Simulation summary

HSE06 hybrid DFT gives Si on As's site with added H near the interface of Al2O3 on As-terminated In0.5Ga0.5As(001) (3.8 Å deep in In0.5Ga0.5As, interface 1, top As-terminated In0.5Ga0.5As(001)/Al2O3 interface) (remark: one site in one model; shallow levels aren't counted) a thermodynamically stable charge state for all Fermi levels in the In0.5Ga0.5As gap of 0.00 e.